* hydroxylated α-cristobalite SiO2(101) (single silanols, 4.9 OH/nm²), reaction Mg-O-H* + Zr(NMe2)4 → Mg-O-Zr(NMe2)3* + HNMe2 (next cycle's ligand exchange; following O-H* + MgCp2 → O-Mg(C5H5)* + CpH and then O-Mg(C5H5)* + H2O → O-Mg(OH)* + CpH; the grafted Mg is bonded to two O and one OH of the surface), calculated in a cell of 1.63 square nanometers: transition-state theory on HSE06-D3(BJ)//r²SCAN+rVV10 with a ωB97M-V cluster correction (remark: r2SCAN+rVV10 missed its lab check on barriers; a barrierless path may exist; a lower path may exist; the products lie above the transition state; the starting surface has a lower form) log10(k/s⁻¹) from the adsorbed state at 100 °C 7.8, log10(k/s⁻¹) from the adsorbed state at 200 °C 8.8, log10(k/s⁻¹) from the adsorbed state at 300 °C 9.5, log10(k/s⁻¹) from the adsorbed state at 400 °C 9.9
* beta-Si3N4 (0001) surface, 6.0 NH2/nm² + 6.0 NH/nm², reaction N-H* + HfBr4 → N-HfBr3* + HBr (first ligand exchange), cell cross-section 1.50 nm² parallel to the surface: transition-state theory on HSE06-D3(BJ)//r²SCAN+rVV10 (remark: r2SCAN+rVV10 missed its lab check on barriers; a lower path may exist; the products lie above the transition state) log10(k/s⁻¹) from the adsorbed state at 100 °C 4.0, log10(k/s⁻¹) from the adsorbed state at 200 °C 5.7, log10(k/s⁻¹) from the adsorbed state at 300 °C 6.8, log10(k/s⁻¹) from the adsorbed state at 400 °C 7.5
* amorphous Al2O3 surface with 7.2 fluorine atoms per square nanometer, etch step HF(g) → F (on 1 Al) + H (on 1 O), with the surface's O-Al and O-Al parted (HF splitting its H-F bond, starting over Al and O), computational cell spanning 1.11 nm² in the surface plane: transition-state theory on rev-vdW-DF2//r²SCAN+rVV10 (remark: not checked against measurements; one patch of a glass that a learned potential made; the surface is metastable, as it has a lower form) log10(k/s⁻¹) for barrier crossing from the adsorbed state at 25 °C 6.4, log10(k/s⁻¹) for barrier crossing from the adsorbed state at 250 °C 9.3, log10(k/s⁻¹) for barrier crossing from the adsorbed state at 600 °C 10.8
* Ge(100)-(2×1)-H with singly H-terminated dimer atoms, reaction Ge-H* + AlMe2(OiPr) → Ge-Me* + AlHMe(OiPr) (ligand's swap with surface hydrogen), cell cross-section 1.28 nm² parallel to the surface: transition-state theory on rev-vdW-DF2//r²SCAN+rVV10 (remark: not checked against measurements) log10(k/s⁻¹) from the adsorbed state at 100 °C -2.5, log10(k/s⁻¹) from the adsorbed state at 200 °C 0.5, log10(k/s⁻¹) from the adsorbed state at 300 °C 2.5, log10(k/s⁻¹) from the adsorbed state at 400 °C 3.9
* Si(100)-2×1 fully terminated by H–Si–Si–H dimers, reaction Si-H* + GeBr4 → Si-GeBr3* + HBr (ligand exchange on a hydrogen-ended surface), calculated in a cell of 1.18 square nanometers: transition-state theory on r²SCAN+rVV10 (remark: not checked against measurements) log10(k/s⁻¹) from the adsorbed state at 300 °C 0.2, log10(k/s⁻¹) from the adsorbed state at 400 °C 2.1